1. tetragonal In₂PAs (space group I4̄2d, #122), neutral P-on-In antisite (P_In), 32-atom cell, from the pure elements: PET-MAD-S 1.6 (machine-learned potential) defect formation energy 2.28 eV
2. monoclinic Cd₅S₂SeTe₂ (space group Cm, #8), neutral missing S atom (v_S) (site 2 of 2), 30-atom cell, from the pure elements: DFT-PBEsol defect formation energy 2.75 eV
3. CdZn4O5 (space group Cm), neutral O vacancy (site 3 of 5), 30-atom cell, from the pure elements: MACE-MPA-0 (machine-learned potential) defect formation energy 3.27 eV
4. orthorhombic PtSi, neutral Si-on-Pt antisite (Si_Pt), 32-atom cell, Si-rich: MACE-MPA-0 (machine-learned potential) defect formation energy 1.44 eV